Q: What does HSEsol give for MgZnSSe (Pm)?
A: The mean atomic volume is 22.3 Å³/atom.

Task: estimate the HSE06+D3 result for ScSb3Se4TeS (Pm).
Answer: mean atomic volume 27.6 Å³/atom

Task: estimate the r²SCAN result for a (110)-oriented surface of AlCuPdZn (F-43m) (6.3 Å thick film) (remark: doubtful: the k-mesh, or the interpolation on it, may be too coarse).
Answer: electronic DOS in a window of about ±0.2 eV centered on the Fermi energy 0.336 states/eV per atom

Q: What does GGA-PBEsol give for the (110) surface of La3Cu (P4/mmm) (7.7 Å film)?
A: The γ_surf is 0.87 J m-2.

Task: estimate the SCAN result for a (001)-oriented surface of IrSb2 (P2_1/c) (12.2 Å thick film) (remark: doubtful: it includes the strain energy of another functional's geometry).
Answer: γ_surf 1.13 J m-2

Task: estimate the GGA-PBEsol result for a (10-10)-oriented surface of CN2Zn (R-3m) (9.3 Å thick film).
Answer: electron affinity 4.21 eV

Task: estimate the HSEsol+SOC result for a (100)-oriented surface of Ga2STe2 (Imm2) (12.3 Å thick film).
Answer: theoretical minimum vertical band gap 2.373 eV

Task: estimate the GGA-PBEsol result for NiRh3Ta2 (C2) (remark: doubtful: the cell and its end members may not have kept one structure).
Answer: E_mix (ref. TaRh2 and TaNi2, both Immm) 7.796 meV per atom

Task: estimate the HSE result for Rb2Se5 (C2/m).
Answer: formation energy -0.62 eV per atom

Task: estimate the GGA-PBEsol result for Bi2K2LiRb3 (R-3m) (remark: doubtful: the gap is so narrow that the bands may be inverted).
Answer: reciprocal of the direction-averaged inverse hole effective mass 1.044 m_0

Q: What does mBEEF give for an ultrathin sheet of BrClZr (P2_1/m) (1L)?
A: The electron affinity is 4.18 eV.

Task: estimate the HSE result for Bi substituting for Sb (site 1 of 3) in In5GaP3Sb3 (P3m1) (1 in 9).
Answer: theoretical largest spacing between adjacent energy levels near the Fermi level 0.209 eV and theoretical E_LUMO − E_HOMO 0.209 eV

Q: What does HSE give for a neutral V(Pt) center (7-fold site) in Ge5Nb4Pt5 (C2) (28 atoms per supercell, pure elements as reference)?
A: The defect formation enthalpy ΔHf is 3.19 eV.

Q: What does r²SCAN give for a slab model of the (010) surface of AlIrLa (around 8 Å in thickness, indices relative to the ordered structure's axes, outermost Al exchanged for Ga)?
A: The theoretical band-gap energy is 0.00 eV.

Q: What does r²SCAN give for a (110)-oriented surface of Ga2O7V2 (C2/m) (4.9 Å thick film)?
A: The γ_surf is 0.92 J m-2.

Q: What does HSE give for Y3Si (Pnma)?
A: The theoretical band-gap energy is 0.00 eV.